Calculated properties

formula	symmetry	case	method	remark	result
In3GaAl2As6	Pm	-	HSE06@PBE	-	computed band gap 1.0 eV
Cs1 F6 Sn1 Tl1	P3m1, No. 156	-	DFT-PBE	doubtful: the cell and its end members may not have kept one structure	enthalpy of mixing ΔH_mix from the P-3m1 end members Tl2SnF6 and Cs2SnF6 -2.095 meV atom⁻¹
Ge1 Mo1 Si1	I4mm, No. 107	(1 0 0) surface, 6.5 Å thick layer	DFT-PBE	-	N(E) within ~0.2 eV of E_F 0.757 states/eV per atom
SnGe4SeTe4	Cm	neutral Se-on-Ge antisite (site 3 of 4), 30-atom cell	r2SCAN+rVV10	-	mean outward NN displacement Δr around the defect 0.196 angstrom; maximum change in position of a host atom 0.271 angstrom
HfTi2N3	P-3m1	-	SevenNet-l3i5 (machine-learned potential)	-	VRH shear modulus G 131.0 GPa; Young's modulus E in the Hill approximation 337.8 GPa; c11 422.6 GPa; c12 178.4 GPa; c13 193.5 GPa; c33 430.6 GPa
strontium sulfide	-	(001)-oriented film, roughly 12 Å in thickness, outermost Sr sites occupied by Ba	DFT-PBE	-	E_vac − E_VBM 3.8 eV
AgTeSe2	I4/mmm	-	revPBE+D3(BJ)	-	average volume per atom 23 A^3/atom
Nb1 S4 W1	P1, No. 1	-	optB88-vdW	doubtful	N(E) within ~0.4 eV of E_F 0.427 states/eV per atom
indium	P63/mmc, No. 194	(0001) surface, 13.6 Å thick layer	WC	doubtful	N(E) within ~0.2 eV of E_F 0.543 states/eV per atom
Ag1 Cu1 Ni1 Sn1	F-43m, No. 216	-	DFT (LDA)	doubtful: it includes the strain energy of another functional's geometry	formation energy from the elements 0.0 eV/atom
manganese aluminum germanide	-	(100)-oriented film, roughly 10 Å in thickness, outermost Mn sites occupied by Fe	DFT-r2SCAN	-	vacuum work function 4.5 eV
Cl4 Na2 Ni1	Pbam, No. 55	-	PET-OMat-S (machine-learned potential)	-	VRH shear modulus G 14.15 GPa; Young's modulus E in the Hill approximation 36.39 GPa; highest Γ-point phonon frequency of the simulation cell 256.6 cm⁻¹; Poisson's ratio (Hill) 0.286; v_L (polycrystal) 4.180 km s⁻¹; aggregate shear-wave velocity V_S 2.289 km s⁻¹
Sb4 Si2 Sr3	C2/c, No. 15	Se dopant on a Sb site (Se_Sb) (next to 1 Si), 1-in-16 replacement	r2SCAN+rVV10	-	computed maximum gap around the Fermi energy 0.741 eV; computed HOMO-LUMO energy gap ΔE_HL 0.000 eV
Sn5Ge3Si2	R3m	Al substituting for Sn (next to 3 Ge and 1 Sn), 6.67% Al	DFT-PBE	-	N(E) within ~0.4 eV of E_F 0.133 states/eV per atom
titanium nitride	-	(0 0 1) surface, 18.9 Å thick layer	SevenNet-0 (machine-learned potential)	-	surface energy γ 1.4 J/m2
TiSnS3Se	P3m1	N substituting for S (site 1 of 3), under +1.6% of biaxial strain in the (0001) plane, 1 in 12	optB88-vdW	doubtful: it includes the strain energy of another functional's geometry	energy of substitution 2.5 eV